{"compound": "shorted FeCAP made of (001)-oriented Pca21 ZrO₂ and Pt(111) electrodes", "system": "single-domain slab with 8 cation planes, fcc platinum strained to fit it, atomically abrupt interfaces, polarization measured from the cubic fluorite structure", "method": "RPBE on r2SCAN+rVV10 geometries", "remark": "not checked against measurements; the electrode is strained by up to 5.3%; an electrode reconstructed", "E_z in the film (+z along the out-of-plane polarization) [MV/cm]": 0.5}
{"compound": "a shorted capacitor of polar (Pca21) HfO2 (111) between Cu(111) electrodes", "system": "6 cation planes thick, fcc Cu strained to fit the film, abrupt single-domain model, polarization counted from cubic fluorite", "method": "r2SCAN+rVV10", "remark": "not checked against measurements; the electrode is strained by up to 6.2%; an electrode reconstructed", "E_z in the film (+z along the out-of-plane polarization) [MV/cm]": -1.0}
{"compound": "a shorted capacitor of polar (Pca21) Hf0.5Zr0.5O2 (001) between W(110) electrodes", "system": "8 cation planes thick, ordered alloy, bcc W strained to fit the film, abrupt single-domain model, polarization counted from cubic fluorite, with 1/6 O removed for each outermost cation at its top interface, polarized away from the top interface", "method": "LDA on r2SCAN+rVV10 geometries", "remark": "not checked against measurements", "E_z in the film (+z along the out-of-plane polarization) [MV/cm]": 1.6}
{"compound": "a shorted capacitor of wurtzite Al0.67Sc0.33N (0001) between Ti-ended TiN(111) electrodes", "system": "8 cation planes thick, ordered alloy with zigzag chains of the rarer cation, rock-salt TiN strained to fit the film, abrupt single-domain model, with 1/3 N removed for each outermost cation at its top interface, polarized away from the top interface", "method": "PBEsol on r2SCAN+rVV10 geometries", "remark": "not checked against measurements; the electrode is strained by up to 5.6%; a band edge may be pinned at the Fermi level", "E_z in the film (+z along the out-of-plane polarization) [MV/cm]": 7.2}
{"compound": "shorted capacitor of polar (Pca21) Hf0.5Zr0.5O2 (001) on Ti-ended TiN(111) and under W(110)", "system": "8 cation planes thick, ordered alloy, rock-salt TiN and bcc W strained to fit the film, abrupt single-domain model, polarization counted from cubic fluorite, polarized away from the top interface", "method": "r2SCAN+rVV10", "remark": "not checked against measurements; the film became distorted at an interface", "E_z in the film (+z along the out-of-plane polarization) [MV/cm]": -4.9}
{"compound": "a shorted capacitor of tetragonal (P4mm) PbTiO3 (001) between SrO-ended SrRuO3(001) electrodes", "system": "17 cation planes thick, ending in TiO2, cubic perovskite SrRuO3 strained to fit the film, abrupt single-domain model, with Sn in place of all the outermost cations at its top interface, polarized toward the top interface", "method": "LDA on r2SCAN+rVV10 geometries", "remark": "not checked against measurements; sensitive to spin; a band edge is near the Fermi level in r2SCAN+rVV10, so carriers may spill into the film", "E_z in the film (+z along the out-of-plane polarization) [MV/cm]": -3.6}
{"compound": "BaTiO₃(001) thin-film capacitor (polar tetragonal P4mm phase) with Co-terminated CoAl(001) electrodes at zero bias (short circuit)", "system": "monodomain ferroelectric of 17 cation planes with BaO terminations, CsCl-type CoAl epitaxially strained to it, atomically sharp interfaces", "method": "r2SCAN+rVV10", "remark": "not checked against measurements; sensitive to spin; carriers spilled into the film in r2SCAN+rVV10, so barriers and fields reflect a pinned band edge, not the interface", "E_z in the film (+z along the out-of-plane polarization) [MV/cm]": -2.4}
{"compound": "P4mm BaTiO₃(001) ferroelectric capacitor with RuO₂-terminated SrRuO₃(001) top and bottom electrodes in short circuit", "system": "BaO-terminated film of 17 cation planes, cubic perovskite SrRuO₃ electrodes coherently strained to the film, sharp interfaces, monodomain", "method": "PBEsol on r2SCAN+rVV10 geometries", "remark": "not checked against measurements; sensitive to spin; a band edge may be pinned at the Fermi level", "E_z in the film (+z along the out-of-plane polarization) [MV/cm]": -2.1}
{"compound": "a shorted capacitor of polar (Pca21) HfO2 (001) between Ni-ended NiSi2(001) electrodes", "system": "8 cation planes thick, fluorite-type NiSi2 strained to fit the film, abrupt single-domain model, polarization counted from cubic fluorite", "method": "LDA on r2SCAN+rVV10 geometries", "remark": "not checked against measurements; the electrode is strained by up to 6.7%", "E_z in the film (+z along the out-of-plane polarization) [MV/cm]": 0.7}
{"compound": "BaTiO₃(001) thin-film capacitor (polar tetragonal P4mm phase) with Ir-terminated IrAl(001) electrodes at zero bias (short circuit)", "system": "monodomain ferroelectric of 17 cation planes with BaO terminations, CsCl-type IrAl epitaxially strained to it, atomically sharp interfaces", "method": "TASK on r2SCAN+rVV10 geometries", "remark": "not checked against measurements; the electrode is strained by up to 6.2%; carriers spilled into the film in r2SCAN+rVV10, so barriers and fields reflect a pinned band edge, not the interface", "E_z in the film (+z along the out-of-plane polarization) [MV/cm]": 3.3}
{"compound": "short-circuited metal-insulator-metal stack (metal: Ir(111), insulator: wurtzite ZnO(0001))", "system": "8 cation layers thick, fcc Ir strained to match the film, abrupt interfaces, single domain", "method": "PBEsol on r2SCAN+rVV10 geometries", "remark": "not checked against measurements; carriers spilled into the film in r2SCAN+rVV10, so barriers and fields reflect a pinned band edge, not the interface", "E_z in the film (+z along the out-of-plane polarization) [MV/cm]": 4.4}
{"compound": "wurtzite-type Al₀.₆₇Sc₀.₃₃N(0001) capacitor with Nb-terminated NbN(111) electrodes at zero bias", "system": "idealized single-domain stack with sharp interfaces, film of 8 cation planes with minority cations ordered in zigzag chains, its in-plane lattice imposed on NbN (NaCl prototype)", "method": "PBEsol in Quantum ESPRESSO on r2SCAN+rVV10 geometries", "remark": "not checked against measurements; the electrode is strained by up to 5.0%; a band edge may be pinned at the Fermi level", "E_z in the film (+z along the out-of-plane polarization) [MV/cm]": -3.4}
{"compound": "P4mm KNbO₃(001) ferroelectric capacitor with NbO₂-terminated SrNbO₃(001) top and bottom electrodes in short circuit", "system": "17 cation planes thick, ending in KO, cubic perovskite SrNbO3 strained to fit the film, abrupt single-domain model, polarity named as it started", "method": "TASK on r2SCAN+rVV10 geometries", "remark": "not checked against measurements; the film lost most of its polarization as it relaxed; sensitive to the k-mesh; carriers spilled into the film in r2SCAN+rVV10, so barriers and fields reflect a pinned band edge, not the interface; rough, as the potential in the film isn't linear", "E_z in the film (+z along the out-of-plane polarization) [MV/cm]": 0.1}
{"compound": "wurtzite-type Ga₀.₆₇Sc₀.₃₃N(0001) capacitor with N-terminated TaN(111) electrodes at zero bias", "system": "idealized single-domain stack with sharp interfaces, film of 8 cation planes with minority cations ordered in zigzag chains, its in-plane lattice imposed on TaN (NaCl prototype)", "method": "LDA on r2SCAN+rVV10 geometries", "remark": "not checked against measurements; the electrode is strained by up to 6.5%; an electrode reconstructed", "E_z in the film (+z along the out-of-plane polarization) [MV/cm]": -1.8}
{"compound": "Ru(0001)/w-ZnO(0001)/Ru(0001) junction in short circuit", "system": "8 cation planes thick, hcp Ru strained to fit the film, abrupt single-domain model", "method": "RPBE on r2SCAN+rVV10 geometries", "remark": "not checked against measurements; carriers spilled into the film in r2SCAN+rVV10, so barriers and fields reflect a pinned band edge, not the interface", "E_z in the film (+z along the out-of-plane polarization) [MV/cm]": 5.3}
{"compound": "ferroelectric Pca2_1 HfO₂(001) film sandwiched between V-terminated VN(111) electrodes under short-circuit conditions", "system": "8 cation layers, rock-salt VN strained to match the film, abrupt interfaces, single domain, polarization referenced to cubic fluorite", "method": "LDA on r2SCAN+rVV10 geometries", "remark": "not checked against measurements", "E_z in the film (+z along the out-of-plane polarization) [MV/cm]": 1.8}
{"compound": "ferroelectric Pca2_1 ZrO₂(001) film sandwiched between W-terminated WN(0001) electrodes under short-circuit conditions", "system": "monodomain ferroelectric 8 cation layers thick, NiAs-phase WN strained to be commensurate with it, sharp interfaces, zero of polarization at cubic fluorite", "method": "TASK on r2SCAN+rVV10 geometries", "remark": "not checked against measurements; the electrode is strained by up to 6.8%", "E_z in the film (+z along the out-of-plane polarization) [MV/cm]": 0.0}
{"compound": "ferroelectric Pca2_1 HfO₂(001) film sandwiched between B-terminated ZrB₂(0001) electrodes under short-circuit conditions", "system": "monodomain ferroelectric 8 cation layers thick, AlB₂-phase ZrB₂ strained to be commensurate with it, sharp interfaces, zero of polarization at cubic fluorite", "method": "LDA on r2SCAN+rVV10 geometries", "remark": "not checked against measurements", "E_z in the film (+z along the out-of-plane polarization) [MV/cm]": 3.8}
{"compound": "ferroelectric Pca2_1 Hf₀.₅Zr₀.₅O₂(001) film sandwiched between Ti-terminated TiN(111) electrodes under short-circuit conditions", "system": "8 cation planes thick, ordered alloy, rock-salt TiN strained to fit the film, abrupt single-domain model, polarization counted from cubic fluorite, with 1/6 O removed for each outermost cation at its top interface, polarized away from the top interface", "method": "r2SCAN+rVV10", "remark": "not checked against measurements; the film became distorted at an interface", "E_z in the film (+z along the out-of-plane polarization) [MV/cm]": -1.8}
{"compound": "short-circuited metal-insulator-metal stack (metal: Pt(111), insulator: wurtzite Al₀.₆₇Sc₀.₃₃N(0001))", "system": "8 cation planes thick, ordered alloy with zigzag chains of the rarer cation, fcc Pt strained to fit the film, abrupt single-domain model, with 1/3 N removed and 1/3 O added for each outermost cation at its top interface, polarized toward the top interface", "method": "TASK on r2SCAN+rVV10 geometries", "remark": "not checked against measurements", "E_z in the film (+z along the out-of-plane polarization) [MV/cm]": -2.3}
{"compound": "a shorted capacitor of polar (Pca21) ZrO2 (001) between WSi2(110) electrodes", "system": "8 cation planes thick, tetragonal WSi2 strained to fit the film, abrupt single-domain model, polarization counted from cubic fluorite", "method": "RPBE on r2SCAN+rVV10 geometries", "remark": "not checked against measurements; the electrode is strained by up to 7.2%", "E_z in the film (+z along the out-of-plane polarization) [MV/cm]": 3.7}
{"compound": "a shorted capacitor of wurtzite Al0.67Sc0.33N (0001) between Al(111) electrodes", "system": "8 cation planes thick, ordered alloy with zigzag chains of the rarer cation, fcc Al strained to fit the film, abrupt single-domain model, with 1/3 H added for each outermost cation at its top interface, polarized away from the top interface", "method": "RPBE on r2SCAN+rVV10 geometries", "remark": "not checked against measurements; an electrode reconstructed", "E_z in the film (+z along the out-of-plane polarization) [MV/cm]": 0.8}
{"compound": "short-circuited RuO₂(110)/P4mm-BaTiO₃(001)/RuO₂(110) heterostructure with O-terminated RuO₂ at both interfaces", "system": "11 cation planes thick, ending in TiO2, rutile RuO2 strained to fit the film, abrupt single-domain model", "method": "RPBE on r2SCAN+rVV10 geometries", "remark": "not checked against measurements; sensitive to spin", "E_z in the film (+z along the out-of-plane polarization) [MV/cm]": -0.2}
{"compound": "BaTiO₃(001) thin-film capacitor (polar tetragonal P4mm phase) with Ni-terminated NiAl(001) electrodes at zero bias (short circuit)", "system": "16 cation planes thick, ending in TiO2 below and BaO above, CsCl-type NiAl strained to fit the film, abrupt single-domain model, polarized toward the top interface, reached by spontaneous reversal from the opposite polarity", "method": "RPBE on r2SCAN+rVV10 geometries", "remark": "not checked against measurements; a band edge is near the Fermi level in r2SCAN+rVV10, so carriers may spill into the film", "E_z in the film (+z along the out-of-plane polarization) [MV/cm]": -0.2}
{"compound": "short-circuited TiB₂(0001)/AlN(0001)/TiB₂(0001) capacitor with a wurtzite film and B-terminated electrodes", "system": "idealized single-domain stack with sharp interfaces, film of 8 cation planes, its in-plane lattice imposed on TiB₂ (AlB₂ prototype)", "method": "r2SCAN+rVV10", "remark": "not checked against measurements", "E_z in the film (+z along the out-of-plane polarization) [MV/cm]": 7.0}
{"compound": "ferroelectric Pca2_1 HfO₂(111) film sandwiched between Mo-terminated MoN(0001) electrodes under short-circuit conditions", "system": "monodomain ferroelectric 6 cation layers thick, NiAs-phase MoN strained to be commensurate with it, sharp interfaces, zero of polarization at cubic fluorite", "method": "LDA on r2SCAN+rVV10 geometries", "remark": "not checked against measurements; the electrode is strained by up to 5.9%", "E_z in the film (+z along the out-of-plane polarization) [MV/cm]": -0.7}
{"compound": "a shorted capacitor of polar (Pca21) Hf0.5Zr0.5O2 (111) between Ag(111) electrodes", "system": "6 cation planes thick, ordered alloy, fcc Ag strained to fit the film, abrupt single-domain model, polarization counted from cubic fluorite", "method": "RPBE on r2SCAN+rVV10 geometries", "remark": "not checked against measurements; the electrode is strained by up to 6.6%; an electrode reconstructed", "E_z in the film (+z along the out-of-plane polarization) [MV/cm]": -4.3}
{"compound": "MFM capacitor at 0 V (ferroelectric: tetragonal P4mm BaTiO₃ (001), both electrodes: Fe (001))", "system": "thickness 17 cation planes, terminated by BaO, body-centered cubic iron strained to match the ferroelectric, abrupt junctions, single-domain state", "method": "PBEsol on r2SCAN+rVV10 geometries", "remark": "not checked against measurements; sensitive to the k-mesh; carriers spilled into the film in r2SCAN+rVV10, so barriers and fields reflect a pinned band edge, not the interface", "E_z in the film (+z along the out-of-plane polarization) [MV/cm]": -0.1}
{"compound": "short-circuited metal-insulator-metal stack (metal: Mo(110), insulator: wurtzite AlN(0001))", "system": "single-domain slab with 10 cation planes, bcc molybdenum strained to fit it, atomically abrupt interfaces", "method": "PBEsol on r2SCAN+rVV10 geometries", "remark": "not checked against measurements", "E_z in the film (+z along the out-of-plane polarization) [MV/cm]": 2.7}
{"compound": "PbTiO₃(001) thin-film capacitor (polar tetragonal P4mm phase) with Rh-terminated RhAl(001) electrodes at zero bias (short circuit)", "system": "16 cation planes thick, ending in TiO2 below and PbO above, CsCl-type RhAl strained to fit the film, abrupt single-domain model, polarized away from the top interface", "method": "LDA on r2SCAN+rVV10 geometries", "remark": "not checked against measurements; the electrode is strained by up to 7.8%; carriers spilled into the film in r2SCAN+rVV10, so barriers and fields reflect a pinned band edge, not the interface", "E_z in the film (+z along the out-of-plane polarization) [MV/cm]": -3.3}
{"compound": "short-circuited metal-insulator-metal stack (metal: W(110), insulator: wurtzite Al₀.₇₅Sc₀.₂₅N(0001))", "system": "abrupt-interface single-domain slab with 8 cation planes, minority cations forming ordered zigzag chains, film lattice imposed in plane on bcc W", "method": "TASK on r2SCAN+rVV10 geometries", "remark": "not checked against measurements; the electrode is strained by up to 6.7%", "E_z in the film (+z along the out-of-plane polarization) [MV/cm]": 5.4}
{"compound": "shorted FeCAP made of (111)-oriented Pca21 Hf₀.₅Zr₀.₅O₂ and Ru(0001) electrodes", "system": "thickness: 10 cation planes, alloy: ordered, electrodes: hcp Ru strained to the film, model: abrupt single-domain, P reference: cubic fluorite", "method": "PBEsol on r2SCAN+rVV10 geometries", "remark": "not checked against measurements", "E_z in the film (+z along the out-of-plane polarization) [MV/cm]": 0.8}